TiAg3Te4 (P-43m) was studied in mBEEF, where its D(E) averaged from about 0.2 eV below to about 0.2 eV above E_F equals 0.834 states/eV per atom.
Within HISS, rock salt InTe (uniaxial strain ε = -3% along [111]) is found to have a D(E) averaged from about 0.2 eV below to about 0.2 eV above E_F of 0.428 states/eV per atom, an average Fermi velocity of 10.31 10⁵ m/s, a strain energy of 3.329 meV/atom and a uniaxial stress (+ tensile, − compressive) of -0.832 GPa.
Within r²SCAN, BaIrGe (P4/nmm) (+3% biaxial strain in the (001) plane) (remark: doubtful: it relaxed to a cell whose proportions differ from the given one's by over 8%) is found to have a D(E) averaged from about 0.2 eV below to about 0.2 eV above E_F of 0.692 states/eV per atom, a strain energy of 21.26 meV/atom and an average in-plane stress (σ_xx + σ_yy)/2 (tensile > 0) of 3.723 GPa.
HfScCu (I4mm) was studied in AM05+SOC, where its D(E) averaged from about 0.2 eV below to about 0.2 eV above E_F equals 1.350 states/eV per atom and its average Fermi velocity equals 2.154 10⁵ m/s.
Within HSE, CoIr7 (Fm-3m) is found to have a D(E) averaged from about 0.2 eV below to about 0.2 eV above E_F of 0.561 states/eV per atom, a spin polarisation near the Fermi level of -7.51 % and a largest on-site spin moment of 2.428 μB.
D019 Ti3In was studied in LDA (VWN), where its D(E) averaged from about 0.2 eV below to about 0.2 eV above E_F equals 1.049 states/eV per atom.
Within optPBE-vdW, GeSe2 (P63mc) is found to have a D(E) averaged from about 0.2 eV below to about 0.2 eV above E_F of 0.364 states/eV per atom.
Pd2PtSn (P4/mmm) (-3% equibiaxial strain in (001)) was studied in HISS (remark: doubtful: the average over energy may be far from the value at the Fermi level itself, and can even change the other way), where its D(E) averaged from about 0.2 eV below to about 0.2 eV above E_F equals 0.205 states/eV per atom.
Within r²SCAN+D3(BJ), Ti3S5Se (Cm) is found to have a D(E) averaged from about 0.2 eV below to about 0.2 eV above E_F of 0.096 states/eV per atom.
Zr2Si (P63/mmc) was studied in LDA, where its D(E) averaged from about 0.2 eV below to about 0.2 eV above E_F equals 0.391 states/eV per atom.
Within r²SCAN, CuLa2N2 (I4/mmm) is found to have a D(E) averaged from about 0.2 eV below to about 0.2 eV above E_F of 0.319 states/eV per atom, a direction-averaged Drude plasma frequency of 3.946 eV, a bare in-plane plasma frequency ω_p,ab of 4.129 eV, an intraband plasma energy for polarisation parallel to the c axis of 3.551 eV, an orientation-averaged ρλ product of 18.77 10⁻¹⁶ Ω m² and a basal-plane ρλ of 16.97 10⁻¹⁶ Ω m².
Within HSE, VTi3C2Si2 (Pmm2) is found to have a D(E) averaged from about 0.2 eV below to about 0.2 eV above E_F of 0.348 states/eV per atom.
Ce3AlN (Pm-3m) was studied in AM05, where its D(E) averaged from about 0.2 eV below to about 0.2 eV above E_F equals 2.182 states/eV per atom, its spin polarisation near the Fermi level equals 31.98 % and its largest on-site spin moment equals 0.493 μB.
Within SG4, BaCuAlSi2 (I-4m2) is found to have a D(E) averaged from about 0.2 eV below to about 0.2 eV above E_F of 0.234 states/eV per atom, a G_Hill of 46.26 GPa, an isotropic Young's modulus in the Voigt–Reuss–Hill (VRH) scheme of 116.5 GPa, a c11 of 141.8 GPa, a c12 of 38.52 GPa and a c13 of 58.27 GPa.
Within r²SCAN, Mn2W (C2/m) (remark: doubtful) is found to have a D(E) averaged from about 0.2 eV below to about 0.2 eV above E_F of 0.703 states/eV per atom, a spin polarisation near the Fermi level of 52.63 % and a largest on-site spin moment of 3.375 μB.
Within vdW-DF3-opt1, PdSe (P42/mmc) (at 6 gigapascals) is found to have a D(E) averaged from about 0.2 eV below to about 0.2 eV above E_F of 0.311 states/eV per atom and an average Fermi velocity of 3.034 10⁵ m/s.